DFT results

Calculations on TaV3 intermetallic [Fm-3m, cubic] with PBE (remark: doubtful: it includes the strain energy of another functional's geometry) yield a mixing energy relative to V and Ta in the Im-3m structure of 44.43 meV/atom.